Computed values

r2SCAN+rVV10 predicts that C$_{2}$H$_{6}$TeSBr$_{4}$ (P$\bar{1}$, No. 2) has a mean Bader atomic volume of carbon of 10.9 Å3, a mean Bader atomic volume of hydrogen of 6.4 Å3, a mean Bader atomic volume of tellurium of 20.6 Å3, a mean Bader atomic volume of sulfur of 22.2 Å3 and a mean Bader atomic volume of bromine of 37.8 Å3. r2SCAN+rVV10 predicts that BiY$_{4}$As$_{2}$Se (P2/m, No. 10) has a mean net atomic charge of Y from Bader analysis of 1.77 e, a mean net atomic charge of Bi from Bader analysis of -1.69 e, a mean net atomic charge of As from Bader analysis of -1.94 e and a mean net atomic charge of Se from Bader analysis of -1.51 e. r2SCAN+rVV10 predicts that CuH$_{10}$C$_{10}$P$_{2}$O$_{2}$I (C2, No. 5) has a Pugh ratio (K/G) of 2.64, a speed of sound (longitudinal) of 2.89 km/s, a transverse wave speed c$_{T}$ of 1.45 km/s, a mean acoustic wave velocity of 1.63 km/s, a Θ$_{D}$ of 211 K and a minimum lattice thermal conductivity of 0.61 W/(m K). r2SCAN shifted to the HSE06 gap predicts that Ag$_{2}$ZrP$_{2}$O$_{8}$ (P$\bar{3}$, No. 147) has a static refractive index n(0) of 1.75, a high-frequency dielectric constant ε$_{∞}$ of 3.05, a RI at 589 nm of 1.77, a birefringence Δn at long wavelengths of 0.013, a double refraction for 589 nm light of 0.014 and a constringence of 44. r2SCAN gives VNb$_{2}$B$_{4}$ (Immm, No. 71) a mean ε2 over 800–2500 nm (interband only, no Drude term) of 31. r2SCAN predicts that GaCaGe (Imm2, No. 44) has a mean net atomic charge of Ca from Bader analysis of 1.37 e, a mean net atomic charge of Ga from Bader analysis of -0.27 e and a mean net atomic charge of Ge from Bader analysis of -1.10 e. r2SCAN predicts that CaLa3In4 (P4/mmm) has an imaginary part of the dielectric constant due to interband transitions at 0.5 eV of 41, an imaginary part of the dielectric constant due to interband transitions at 0.75 eV of 38, an imaginary part of the dielectric constant due to interband transitions at 1 eV of 36, an imaginary part of the dielectric constant due to interband transitions at 1.25 eV of 29, an imaginary part of the dielectric constant due to interband transitions at 1.5 eV of 28 and an imaginary part of the dielectric constant due to interband transitions at 2 eV of 23. r2SCAN+rVV10 shifted to the HSE06 gap predicts that Cs2EuAt4 (I4/mmm) has a direct absorption edge (α = 1 μm⁻¹) of 3.25 eV, a calculated offset of the absorption onset above the band gap of 0.25 eV, a direct absorption edge (α = 10 μm⁻¹) of 3.92 eV, an α at 589 nm (direct transitions only) of 0.00 per μm and a theoretical maximum power conversion efficiency of a 0.5 μm thick solar cell from direct absorption of 2.6 %. HSE06 predicts that CaCr$_{2}$O$_{4}$ (calcium chromite) (Fd$\bar{3}$m, No. 227) has a calculated electronic band gap of 4.26 eV. r2SCAN+rVV10 shifted to the HSE06 gap predicts that Nb$_{4}$H$_{3}$S$_{8}$ (P$\bar{6}$m2, No. 187) has a calculated offset of the absorption onset above the band gap of 0.08 eV, a direct absorption edge (α = 10 μm⁻¹) of 0.87 eV, an α at 589 nm (direct transitions only) of 3.6 per μm and a theoretical maximum power conversion efficiency of a 0.5 μm thick solar cell from direct absorption of 19.6 %. r2SCAN gives SrPt4B4 (I4/m) (remark: metallic, and in good metals electrons carry most of the heat) a Pugh ratio (K/G) of 5.10, a speed of sound (longitudinal) of 4.34 km/s, a transverse wave speed c$_{T}$ of 1.71 km/s, a mean acoustic wave velocity of 1.94 km/s, a Θ$_{D}$ of 241 K and a minimum lattice thermal conductivity of 0.75 W/(m K). r2SCAN+rVV10 gives Bi$_{3}$La$_{6}$Sb$_{2}$Te (C2/m, No. 12) an intraband plasma frequency of 2.59 eV, an rms band velocity at the Fermi level of 6.18 ×10⁵ m/s, a resistivity–mean free path product (ρλ) of 46.7 ×10⁻¹⁶ Ω m², a minimum plasma energy ħω_p of 2.27 eV, a highest plasma frequency ω$_{p}$ in any direction of 2.80 eV and a product of resistivity and electron mean free path along the most favourable axis of 41.2 ×10⁻¹⁶ Ω m². r2SCAN gives Ag$_{5}$PtSc$_{6}$ (Immm, No. 71) an electronic DOS at the Fermi energy of 0.66 per eV per atom. HSE06 gives Zn$_{3}$Ag$_{6}$F$_{14}$ (P3, No. 143) a calculated electronic band gap of 0.79 eV. r2SCAN predicts that TaNbCo2Sn2 (Pm) has a per-atom electron population of the occupied Ta(5d) states of 4.0, an occupied Ta 5d band centre relative to the VBM of -1.88 eV, a per-atom electron population of the occupied Nb(4d) states of 4.3, an occupied Nb 4d band centre relative to the VBM of -1.83 eV, a per-atom electron population of the occupied Co(3d) states of 8.0 and an occupied Co 3d band centre relative to the VBM of -1.42 eV. r2SCAN predicts that Ru$_{3}$Pr$_{2}$Ge$_{5}$ (Ibam, No. 72) has a shortest Ru–Ge bond length of 2.46 Å and a shortest Pr–Ge bond length of 3.02 Å. r2SCAN gives CuAgAu (C2/m) a Re(ε) at 633 nm of -12 and an optical dielectric constant (imaginary part, 633 nm) of 4.9. r2SCAN+rVV10 predicts that HfMgSe$_{3}$ (Cmc2$_{1}$, No. 36) (remark: elastically unstable) has a second-order elastic constant C$_{44}$ of -4.9 GPa, a second-order elastic constant C$_{55}$ of 28.8 GPa and a second-order elastic constant C$_{66}$ of 12.5 GPa. r2SCAN+rVV10 predicts that C$_{11}$H$_{13}$N$_{5}$NiOS$_{4}$ (P2$_{1}$, No. 4) has an E$_{form}$ of -0.12 eV atom⁻¹. r2SCAN predicts that Bi$_{2}$LaO$_{4}$Se (P4/mmm, No. 123) has a Re(ε) at 633 nm of 4.8 and an optical dielectric constant (imaginary part, 633 nm) of 1.3. r2SCAN gives Os$_{2}$GdPrP$_{2}$O$_{2}$ (P4mm, No. 99) a volume per atom of 16.6 A^3/atom. r2SCAN predicts that YPd5Al2 (I4/mmm) has a worst-axis resistivity scaling figure of merit ρ$_{0}$ × λ of 35.0 ×10⁻¹⁶ Ω m². r2SCAN+rVV10 predicts that Y5BiTe4 (I4/mmm) has a mean Bader atomic volume of yttrium of 17.3 Å3, a mean Bader atomic volume of bismuth of 43.1 Å3 and a mean Bader atomic volume of tellurium of 41.0 Å3. r2SCAN gives Sc6RhZn5 (Cmmm) a mean net atomic charge of Sc from Bader analysis of 1.47 e, a mean net atomic charge of Rh from Bader analysis of -2.19 e and a mean net atomic charge of Zn from Bader analysis of -1.33 e.